First-principles data

| formula | system | theory | remark | harmonic vibrational frequency (intensity-weighted average) [1/cm] |
|---|---|---|---|---|
| otherwise hydrogen-saturated 2×1 silicon (001) surface | band of the antisymmetric Sn-H stretch of SnH3 bonded to Ge (2 modes per cell) at the reacting site after the step SnH4(g) → SnH3* + H* (at the two atoms of one dimer (bare Ge and bare Ge)), cell area 2.4 nm² | rev-vdW-DF2 | the product may have lower forms | 1838 |